Computed values

- ZrMn₂ [Fd3̄m, No. 227]: DFT-HSE06 calculated band gap 0.00 eV